Calculated properties

cubic TaCoNiAl (space group F$\bar{4}$3m, cubic), superlattice with a 1 + 1 repeat
functional: PBEsol+DMFT
largest lasting magnetic moment of any d shell in the paramagnetic regime: 0.365 Bohr magnetons
instantaneous d-shell moment (maximum over sites): 1.441 Bohr magnetons
quasiparticle mass renormalization: 1.408

CuNiAlB2 (space group Cmmm), 1 + 1 superlattice
functional: PBEsol+DMFT
largest lasting magnetic moment of any d shell in the paramagnetic regime: 0.001 Bohr magnetons
instantaneous d-shell moment (maximum over sites): 1.006 Bohr magnetons
quasiparticle mass renormalization: 1.077